{"compound": "oxidation reaction of SiH3-GeH3 (cluster representation of SiGe) at its Si–Ge bond with the aqueous H2O2/F⁻ system", "system": "+3 explicit H2O, [preassociated etchant] = 1 M, stepwise oxidation", "method": "LC-ωPBE-D3(BJ)/SMD//B3LYP-D4", "remark": "this method missed its lab check", "reactant-complex free energy at 25 °C, referenced to the free reactants [kJ/mol]": 22.9, "Gibbs activation energy ΔG‡ of TS1 measured from the separate reactants (2 H transfers with formation of the Si-O bond, 25 °C) [kJ/mol]": 78.6, "ΔG of the adduct intermediate with respect to the separate reactants at 25 °C [kJ/mol]": 79.6, "Gibbs free energy of TS2 (Ge–O bond formation, Si–Ge and O–O bond cleavage, H transfer) relative to the separated reactants at 25 °C [kJ/mol]": 126.4, "Gibbs free energy change from the separated reactants to the product complex at 25 °C [kJ/mol]": -394.5}
{"compound": "the aqueous cleavage of the Si-H bond of Si(SiH3)2F-H (a cluster model of silicon) by water (helped by NH3)", "system": "3 further explicit waters, etchant at 1 mol/L, associative path", "method": "ωB97M-V/SMD//B3LYP-D4", "remark": "this method missed its lab check", "reactant-complex free energy at 25 °C, referenced to the free reactants [kJ/mol]": 20.6, "ΔG‡(TS1) vs. separated reactants (Si–O formation + H transfer, 25 °C) [kJ/mol]": 26.6, "ΔG of the adduct intermediate with respect to the separate reactants at 25 °C [kJ/mol]": 14.4, "Gibbs free energy ΔG at 25 °C of the second transition state, in which the Si–H bond breaks and hydrogen is transferred, referenced to infinitely separated reactants [kJ/mol]": 55.0, "Gibbs free energy change from the separated reactants to the product complex at 25 °C [kJ/mol]": -62.6}
{"compound": "cleavage of the Si-N bond of Si(OH)3-N(SiH3)2, a cluster model of Si3N4, by ethanoic acid in aqueous solution", "system": "with 3 extra explicit water molecules and 1 M etchant, via an associative route", "method": "PBE0-D3(BJ)/SMD//B3LYP-D4", "remark": "this method missed its lab check", "reactant-complex free energy at 25 °C, referenced to the free reactants [kJ/mol]": 9.6, "first transition-state free energy referenced to the reactants at infinite separation (silicon–oxygen bond formation, 25 °C) [kJ/mol]": 76.2, "ΔG of the adduct intermediate with respect to the separate reactants at 25 °C [kJ/mol]": 50.5, "Gibbs free energy change ΔG on going from the separated reactants to the second TS (Si–N scission) at 25 °C [kJ/mol]": 54.6, "Gibbs free energy change from the separated reactants to the product complex at 25 °C [kJ/mol]": 4.7}
{"compound": "the aqueous cleavage of the Si-O bond of Si(NH2)(OH)2-OSiH3 (a cluster model of silicon oxynitride) by H2F3⁻", "system": "3 further explicit waters, etchant at 1 mol/L, associative path", "method": "ωB97M-V/C-PCM//B3LYP-D4", "remark": "this method missed its lab check", "reactant-complex free energy at 25 °C, referenced to the free reactants [kJ/mol]": 9.7, "first transition-state free energy referenced to the reactants at infinite separation (silicon–fluorine bond formation, 25 °C) [kJ/mol]": 34.8, "relative free energy ΔG of the adduct IM1 at 25 °C (separated reactants taken as zero) [kJ/mol]": -34.1, "G_rel of the second TS (H transfer and Si–F bond formation, 25 °C, zero at the isolated reactants) [kJ/mol]": 7.5, "relative Gibbs energy of the adduct INT2 (25 °C, separated reactants as zero) [kJ/mol]": -19.4, "ΔG‡ for H transfer via TS3 measured from the separated reactants at 25 °C [kJ/mol]": -7.3}
{"compound": "aqueous oxidation of the Si-H bond of SiH(NH2)2-H (a cluster model of hydrogen-rich nitride or polysilazane) by peracetic acid", "system": "reactants plus 3 explicit H2O, etchant conc. 1 M, multistep oxidative route", "method": "ωB97M-V/SMD//B3LYP-D4", "remark": "this method missed its lab check", "reactant-complex free energy at 25 °C, referenced to the free reactants [kJ/mol]": 29.3, "ΔG of the adduct intermediate with respect to the separate reactants at 25 °C [kJ/mol]": -21.8, "relative free energy ΔG of transition state 2 (H–O formation with rupture of Si–H and O–O) at 25 °C with the separated reactants taken as zero [kJ/mol]": 37.4, "Gibbs free energy change from the separated reactants to the product complex at 25 °C [kJ/mol]": -505.0}
{"compound": "wet-etch step in which HF in water breaks the Si-O bond of the SiO2 cluster model Si(OH)2F-OSi(OH)3", "system": "with 4 extra explicit water molecules and 1 M etchant, via an associative route", "method": "ωB97M-V/SMD//B3LYP-D4", "remark": "this method missed its lab check", "reactant-complex free energy at 25 °C, referenced to the free reactants [kJ/mol]": 12.0, "first transition-state free energy referenced to the reactants at infinite separation (silicon–fluorine bond formation, 25 °C) [kJ/mol]": 38.4, "relative free energy ΔG of the adduct IM1 at 25 °C (separated reactants taken as zero) [kJ/mol]": 17.2, "ΔG of TS2 vs. separated reactants (H transfer, 25 °C) [kJ/mol]": 34.6, "relative Gibbs energy of the adduct INT2 (25 °C, separated reactants as zero) [kJ/mol]": 30.7, "free energy at 25 °C of the third activated complex (cleavage of the Si-O bond) with the separated reactants taken as zero [kJ/mol]": 37.2}
{"compound": "aqueous cleavage of the Si-N bond of SiCl(OH)2-NHSiH3 (a cluster model of nitride with leftover Cl) by H2PO4⁻", "system": "with 3 extra explicit water molecules and 1 M etchant, via an associative route", "method": "LC-ωPBE-D3(BJ)/SMD//B3LYP-D4", "remark": "this method missed its lab check", "reactant-complex free energy at 25 °C, referenced to the free reactants [kJ/mol]": 6.3, "first transition-state free energy referenced to the reactants at infinite separation (silicon–oxygen bond formation, 25 °C) [kJ/mol]": 15.6, "relative free energy ΔG of the adduct IM1 at 25 °C (separated reactants taken as zero) [kJ/mol]": 1.5, "ΔG of TS2 vs. separated reactants (H transfer, 25 °C) [kJ/mol]": 24.0, "relative Gibbs energy of the adduct INT2 (25 °C, separated reactants as zero) [kJ/mol]": -11.4, "free energy at 25 °C of the third activated complex (cleavage of the Si-N bond) with the separated reactants taken as zero [kJ/mol]": 10.6}
{"compound": "wet-chemical scission of the titanium silicate model compound Ti(OH)3–OSi(OH)3 at its Ti–O linkage by HF combined with H3O⁺ in aqueous medium", "system": "explicit solvation by 3 extra waters, 1 molar etchant in preassociated form, bond from metal to entering group formed first", "method": "r2SCAN-D4/SMD//B3LYP-D4", "remark": "this method missed its lab check; includes the metal's uptake of water; the metal may hold too few waters; forms with a further bridge, which can be much lower, were left out", "reactant-complex free energy at 25 °C, referenced to the free reactants [kJ/mol]": -24.6, "Gibbs free energy of the first intermediate (bond intact, new non-water ligand on the metal) relative to the separated reactants at 25 °C [kJ/mol]": -62.3, "G_rel of intermediate 2 after coordination of a new non-water ligand to the metal and before bond cleavage (25 °C, reference: separated reactants) [kJ/mol]": -30.3, "free energy at 25 °C of the third activated complex (cleavage of the Ti-O bond) with the separated reactants taken as zero [kJ/mol]": -17.8, "Gibbs free energy change from the separated reactants to the product complex at 25 °C [kJ/mol]": -27.7}
{"compound": "W–O bond cleavage in WO2(OH)-OWO2OH (WO3 cluster model) by two HF molecules in aqueous solution", "system": "explicit solvation by 3 extra waters, 1 molar etchant in preassociated form, bond from metal to entering group formed first", "method": "PBE0-D3(BJ)/SMD//B3LYP-D4", "remark": "this method missed its lab check; includes the metal's uptake of water; the metal may hold too few waters; forms with a further bridge, which can be much lower, were left out", "reactant-complex free energy at 25 °C, referenced to the free reactants [kJ/mol]": 2.0, "ΔG‡(TS1) vs. separated reactants (W–F formation + H transfer, 25 °C) [kJ/mol]": 12.9, "Gibbs free energy of the first intermediate (bond intact, new non-water ligand on the metal) relative to the separated reactants at 25 °C [kJ/mol]": -39.2, "ΔG of TS2 vs. separated reactants (H transfer, 25 °C) [kJ/mol]": 5.0, "G_rel of intermediate 2 after coordination of a new non-water ligand to the metal and before bond cleavage (25 °C, reference: separated reactants) [kJ/mol]": -6.9, "free energy at 25 °C of the third activated complex (cleavage of the W-O bond) with the separated reactants taken as zero [kJ/mol]": 10.2}
{"compound": "aqueous-phase rupture of the Si-H bond of Si(OSiH3)(SiH3)2-H (Si native oxide cluster) by HF2⁻ accompanied by NH4⁺", "system": "explicit solvation by 3 extra waters, 1 molar etchant in preassociated form, associative channel", "method": "PBE0-D3(BJ)/SMD//B3LYP-D4", "remark": "this method missed its lab check", "reactant-complex free energy at 25 °C, referenced to the free reactants [kJ/mol]": 27.4, "Gibbs activation energy ΔG‡ of TS1 measured from the separate reactants (2 H transfers with formation of the Si-F bond, 25 °C) [kJ/mol]": 45.5, "ΔG of the adduct intermediate with respect to the separate reactants at 25 °C [kJ/mol]": 43.2, "Gibbs free energy ΔG at 25 °C of the second transition state, in which the Si–H bond breaks and hydrogen is transferred, referenced to infinitely separated reactants [kJ/mol]": 61.9, "Gibbs free energy change from the separated reactants to the product complex at 25 °C [kJ/mol]": -51.8}
{"compound": "H2SO5-mediated oxidation of the SiGe model compound GeH2(SiH3)–H at the Ge–H bond in water", "system": "extra explicit H2O: 3, etchant: 1 M and preassociated, oxidation: single-step", "method": "r2SCAN-D4/SMD//B3LYP-D4", "remark": "this method missed its lab check", "reactant-complex free energy at 25 °C, referenced to the free reactants [kJ/mol]": 30.9, "free-energy barrier relative to infinitely separated reactants, Ge-O forms, H-O forms, Ge-H breaks, O-O breaks, H transfer, 25 °C [kJ/mol]": 73.7, "Gibbs free energy change from the separated reactants to the product complex at 25 °C [kJ/mol]": -355.5}
{"compound": "Si–Si bond oxidation by H2O2 in the presence of HCl in water (SiH2F-SiH3 cluster model of Si)", "system": "extra explicit H2O: 3, etchant: 1 M and preassociated, oxidation: single-step", "method": "LC-ωPBE-D3(BJ)/SMD//B3LYP-D4", "remark": "this method missed its lab check", "reactant-complex free energy at 25 °C, referenced to the free reactants [kJ/mol]": 17.2, "free-energy barrier relative to infinitely separated reactants, 3 Si-O bonds form, Si-Si breaks, O-O breaks, 2 H transfers, 25 °C [kJ/mol]": 110.7, "Gibbs free energy change from the separated reactants to the product complex at 25 °C [kJ/mol]": -510.9}
{"compound": "aqueous cleavage of the Si-C bond of Si(OH)-CH2 at a corner of the cage Si4(CH2)6, whose other corners bear H (a cluster model of SiC) by acid hydrolysis with H3O⁺", "system": "3 extra explicit H2O, [etchant] = 1 M, dissociative mechanism", "method": "PBE0-D3(BJ)/SMD//B3LYP-D4", "remark": "this method missed its lab check; probably too high, as the hydronium must stay beside the bond", "reactant-complex free energy at 25 °C, referenced to the free reactants [kJ/mol]": 23.0, "Gibbs energy of the first transition state relative to the separated reactants (Si-C breaks and 3 H transfers, 25 °C) [kJ/mol]": 150.7, "G_rel of the intermediate (bond cleaved without replacement, T = 25 °C, isolated reactants as zero) [kJ/mol]": 68.4, "Gibbs free energy change from the separated reactants to the product complex at 25 °C [kJ/mol]": -34.9}
{"compound": "wet-etch step in which HF in water breaks the Ge-O bond of the GeO2 cluster model Ge(OH)3-OGe(OH)3", "system": "with 4 extra explicit water molecules and 1 M etchant, via an associative route", "method": "ωB97M-V/SMD//B3LYP-D4", "remark": "this method missed its lab check", "reactant-complex free energy at 25 °C, referenced to the free reactants [kJ/mol]": 17.5, "first transition-state free energy referenced to the reactants at infinite separation (germanium–fluorine bond formation, 25 °C) [kJ/mol]": 29.2, "ΔG of the adduct intermediate with respect to the separate reactants at 25 °C [kJ/mol]": 11.1, "Gibbs free energy ΔG at 25 °C of the second transition state, in which the Ge–O bond breaks and H is transferred, referenced to infinitely separated reactants [kJ/mol]": 34.0, "Gibbs free energy change from the separated reactants to the product complex at 25 °C [kJ/mol]": 10.5}
{"compound": "the aqueous oxidation of the Si-Si bond of Si(OH)3-Si(SiH3)(GeH3)2 (a cluster model of SiGe) by HO2⁻", "system": "3 further explicit waters, etchant at 1 mol/L, multistep oxidation", "method": "r2SCAN-D4/SMD//B3LYP-D4", "remark": "this method missed its lab check", "reactant-complex free energy at 25 °C, referenced to the free reactants [kJ/mol]": -24.9, "ΔG‡(TS1) vs. separated reactants (Si–O formation + H transfer, 25 °C) [kJ/mol]": 17.9, "ΔG of the adduct intermediate with respect to the separate reactants at 25 °C [kJ/mol]": -10.2, "free energy of the second transition state (Si–O bond forming, Si–Si and O–O bonds breaking, hydrogen transfer) with respect to the isolated reactants at 25 °C [kJ/mol]": -18.2, "Gibbs free energy change from the separated reactants to the product complex at 25 °C [kJ/mol]": -521.9}
{"compound": "Ga–P oxidation by H2O2(aq) in GaP modeled as the Ga(OH)2(H2O)-PH2 cluster", "system": "stepwise oxidation, etchant concentration 1 mol/L, no extra explicit H2O", "method": "DLPNO-CCSD(T)/CBS//B3LYP-D4 plus ωB97M-V/SMD solvation", "remark": "this method missed its lab check; includes the metal's uptake of water; the metal may hold too few waters", "reactant-complex free energy at 25 °C, referenced to the free reactants [kJ/mol]": 10.1, "Gibbs energy of the first transition state relative to the separated reactants (Ga-O forms, Ga-O breaks and H transfer, 25 °C) [kJ/mol]": 73.3, "Gibbs free energy of the first intermediate (bond intact, new non-water ligand on the metal) relative to the separated reactants at 25 °C [kJ/mol]": 12.1, "free energy of the second transition state (3 hydrogen transfers) with respect to the isolated reactants at 25 °C [kJ/mol]": 95.1, "G_rel of intermediate 2 after coordination of a new non-water ligand to the metal and before bond cleavage (25 °C, reference: separated reactants) [kJ/mol]": 25.1, "Gibbs energy of the third transition state relative to the separated reactants (P-O forming, Ga-P breaking, O-O breaking and H transfer, 25 °C) [kJ/mol]": 83.6}
{"compound": "aqueous-phase Si–C bond cleavage by H2O in a Si(CH3)(OH)2-CH3 cluster model of low-k organosilicate glass", "system": "dissociative (D) path, 3 added explicit waters, pure H2O", "method": "LC-ωPBE-D3(BJ)/SMD//B3LYP-D4", "remark": "this method missed its lab check", "reactant-complex free energy at 25 °C, referenced to the free reactants [kJ/mol]": 12.4, "Gibbs energy of the first transition state relative to the separated reactants (Si-C breaks and 3 H transfers, 25 °C) [kJ/mol]": 203.0, "G_rel of the intermediate (bond cleaved without replacement, T = 25 °C, isolated reactants as zero) [kJ/mol]": 122.3, "Gibbs free energy change from the separated reactants to the product complex at 25 °C [kJ/mol]": -76.0}
{"compound": "aqueous oxidation of the Si-H bond of Si(OSiH3)(SiH3)2-H (a cluster model of silicon's native oxide) by ClO⁻", "system": "reactants plus 3 explicit H2O, etchant conc. 1 M, multistep oxidative route", "method": "PBE0-D3(BJ)/SMD//B3LYP-D4", "remark": "this method missed its lab check", "reactant-complex free energy at 25 °C, referenced to the free reactants [kJ/mol]": 30.8, "ΔG of the adduct intermediate with respect to the separate reactants at 25 °C [kJ/mol]": 26.7, "ΔG‡_TS2 vs. infinitely separated reactants, H-O formation with Si-H and O-Cl scission, 25 °C [kJ/mol]": 55.9, "Gibbs free energy change from the separated reactants to the product complex at 25 °C [kJ/mol]": -387.9}
{"compound": "wet-etch step in which HF in water breaks the Si-Ge bond of the SiGe cluster model Si(OH)3-Ge(GeH3)3", "system": "with 3 extra explicit water molecules and 1 M etchant, via an associative route", "method": "PBE0-D3(BJ)/SMD//B3LYP-D4", "remark": "this method missed its lab check", "reactant-complex free energy at 25 °C, referenced to the free reactants [kJ/mol]": 8.3, "Gibbs activation energy ΔG‡ of TS1 measured from the separate reactants (2 H transfers with formation of the Si-F bond, 25 °C) [kJ/mol]": 50.4, "relative free energy ΔG of the adduct IM1 at 25 °C (separated reactants taken as zero) [kJ/mol]": 44.6, "Gibbs free energy change ΔG on going from the separated reactants to the second TS (Si–Ge scission) at 25 °C [kJ/mol]": 43.7, "relative Gibbs energy ΔG of INT2 (bond cleaved, incoming group bound to the central atom, 25 °C, separated reactants as zero) [kJ/mol]": 22.4, "ΔG‡ for H transfer via TS3 measured from the separated reactants at 25 °C [kJ/mol]": 20.6}
{"compound": "Si–O bond cleavage in Si(OSiH3)(OH)2-OSiH3 (a cluster model of SiO2) by HF2⁻ in aqueous solution", "system": "no further explicit waters, etchant at 1 mol/L, associative path", "method": "r2SCAN-D4/SMD//B3LYP-D4", "remark": "this method missed its lab check; with so few waters the separated reactants lie too high, so the etchant seems too reactive", "reactant-complex free energy at 25 °C, referenced to the free reactants [kJ/mol]": -13.2, "first transition-state free energy referenced to the reactants at infinite separation (silicon–fluorine bond formation, 25 °C) [kJ/mol]": 24.6, "ΔG of the adduct intermediate with respect to the separate reactants at 25 °C [kJ/mol]": 10.1, "Gibbs free energy ΔG at 25 °C of the second transition state, in which the Si–O bond breaks and H is transferred, referenced to infinitely separated reactants [kJ/mol]": 25.2, "Gibbs free energy change from the separated reactants to the product complex at 25 °C [kJ/mol]": -7.3}
{"compound": "aqueous reaction of water with the SiO2 model cluster Si(OSiH3)F2-OSiH3 that breaks the Si–O bond", "system": "4 additional explicit water molecules, pure water, associative mechanism", "method": "LC-ωPBE-D3(BJ)/SMD//B3LYP-D4", "remark": "this method missed its lab check", "reactant-complex free energy at 25 °C, referenced to the free reactants [kJ/mol]": 30.0, "first transition-state free energy referenced to the reactants at infinite separation (silicon–oxygen bond formation, 25 °C) [kJ/mol]": 49.1, "relative free energy ΔG of the adduct IM1 at 25 °C (separated reactants taken as zero) [kJ/mol]": 31.4, "ΔG of TS2 vs. separated reactants (H transfer, 25 °C) [kJ/mol]": 33.6, "relative Gibbs energy of the adduct INT2 (25 °C, separated reactants as zero) [kJ/mol]": 29.1, "Gibbs free energy of TS3 (2 H transfers) relative to the separated reactants at 25 °C [kJ/mol]": 44.0}
{"compound": "wet-etch step in which HF in water breaks the In-N bond of the InN cluster model In(OH)2(H2O)-NHIn(OH)2(H2O)", "system": "3 extra explicit H2O, [etchant] = 1 M, incoming ligand coordinates to the metal first", "method": "LC-ωPBE-D3(BJ)/SMD//B3LYP-D4", "remark": "this method missed its lab check; includes the metal's uptake of water; the metal may hold too few waters; forms with a further bridge, which can be much lower, were left out", "reactant-complex free energy at 25 °C, referenced to the free reactants [kJ/mol]": -57.8, "Gibbs free energy ΔG at 25 °C of the second transition state, in which the In–N bond breaks and H is transferred, referenced to infinitely separated reactants [kJ/mol]": -3.0, "Gibbs free energy change from the separated reactants to the product complex at 25 °C [kJ/mol]": -77.4}
{"compound": "aqueous-phase scission of the silicon–oxygen bond in SiF3-OSi(OH)3 (a molecular model for SiO2) by the F⁻ ion", "system": "with 6 extra explicit water molecules and 1 M etchant, via an associative route", "method": "r2SCAN-D4/SMD//B3LYP-D4", "remark": "this method missed its lab check", "reactant-complex free energy at 25 °C, referenced to the free reactants [kJ/mol]": -10.4, "first transition-state free energy referenced to the reactants at infinite separation (silicon–fluorine bond formation, 25 °C) [kJ/mol]": -8.0, "relative free energy ΔG of the adduct IM1 at 25 °C (separated reactants taken as zero) [kJ/mol]": -49.9, "Gibbs free energy of TS2 (Si–O bond formation) relative to the separated reactants at 25 °C [kJ/mol]": -29.1, "relative Gibbs energy of the adduct INT2 (25 °C, separated reactants as zero) [kJ/mol]": -52.3, "G(INT3, adduct) − G(separated reactants) at 25 °C [kJ/mol]": -35.0}
{"compound": "the aqueous cleavage of the Si-O bond of SiF-O at a corner of the prism Si6O9, on the edge between its two triangles, whose other corners bear H (a cluster model of SiO2) by water", "system": "3 further explicit waters, in pure water, associative path", "method": "ωB97M-V/SMD//B3LYP-D4", "remark": "this method missed its lab check", "reactant-complex free energy at 25 °C, referenced to the free reactants [kJ/mol]": 21.3, "first transition-state free energy referenced to the reactants at infinite separation (silicon–oxygen bond formation, 25 °C) [kJ/mol]": 38.5, "relative free energy ΔG of the adduct IM1 at 25 °C (separated reactants taken as zero) [kJ/mol]": 31.5, "ΔG of TS2 vs. separated reactants (H transfer, 25 °C) [kJ/mol]": 48.6, "relative Gibbs energy of the adduct INT2 (25 °C, separated reactants as zero) [kJ/mol]": 42.0, "Gibbs free energy of TS3 (2 H transfers) relative to the separated reactants at 25 °C [kJ/mol]": 60.0}